wurtzite CdS, Pt substitutional on Cd
functional: r²SCAN+rVV10
distance from the Pt atom to its nearest neighbour, S (charge 0): 2.38 Å
displacement of the Pt atom from the lattice site (charge 0): 0.33 Å
distance from the Pt atom to its nearest neighbour, S (charge -1): 2.29 Å
displacement of the Pt atom from the lattice site (charge -1): 0.87 Å